Simulation summary

Crystal, System, Method, Remark, Initial-state Ga 1s core-level binding energy shift relative to the Ga average in the defect-free film [eV], "Ga 1s BE shift (initial state only, same atom, defective minus pristine) [eV]"
low-density amorphous InGaZnO4 (4.75 g/cm³), "Ga atom (neighbours O at 1.84, 1.87 and 1.92 Å; H at 1.60 Å; nearest metal Ga at 3.07 Å; 1.6 Å from the defect) at interstitial H (charge -1; as H on metal; nearest metals Ga at 1.6 Å, Zn at 2.1 Å, Ga at 3.2 Å, Zn at 3.4 Å and In at 3.7 Å)", r2SCAN, "not checked against measurements; a learned potential made the glass; usually not the lowest form at this charge; without the cell's charged background, about 0.2 eV higher per unit of positive charge; with the core hole its sign may differ", -0.12, -0.01